DFT results

the reaction Al(CH3)Br2* → Al(CH3)Br* + Br* on Mo(110) was studied in RPBE//rev-vdW-DF2 (remark: no saddle, as the path falls straight to the products; a reactant or product has no intact minimum; further bonds break past the saddle), where its energy of the proposed path's top relative to the gas-phase reactant equals -1.53 eV.